Computed values

According to DFT (r2SCAN), Sc8Au6InGa [C2/m] has a calculated band gap of 0.00 eV.